Task: estimate the r2SCAN meta-GGA result for AgRuY₂ in Fm-3m, No. 225.
Answer: unscreened plasma frequency 5.06 eV, RMS Fermi velocity 6.24 ×10⁵ m/s and λ × ρ0 12.2 ×10⁻¹⁶ Ω m²

Q: What does r2SCAN meta-GGA give for MoFeGaC in P-3m1?
A: The unscreened plasma frequency is 2.92 eV, the RMS Fermi velocity is 3.12 ×10⁵ m/s, the λ × ρ0 is 22.1 ×10⁻¹⁶ Ω m², the minimum plasma energy ħω_p is 1.10 eV, the maximum plasma energy ħω_p is 3.49 eV and the figure of merit ρλ along the optimal transport axis is 16.1 ×10⁻¹⁶ Ω m².

Task: estimate the r2SCAN meta-GGA result for BiSc₆As₂Se₃ in C2/m, No. 12.
Answer: unscreened plasma frequency 3.27 eV, RMS Fermi velocity 4.53 ×10⁵ m/s, λ × ρ0 22.0 ×10⁻¹⁶ Ω m², minimum plasma energy ħω_p 2.45 eV, maximum plasma energy ħω_p 3.75 eV and figure of merit ρλ along the optimal transport axis 16.8 ×10⁻¹⁶ Ω m²

Q: What does r2SCAN meta-GGA give for Ni3Sn in Fm-3m?
A: The unscreened plasma frequency is 5.99 eV, the RMS Fermi velocity is 5.16 ×10⁵ m/s and the λ × ρ0 is 7.11 ×10⁻¹⁶ Ω m².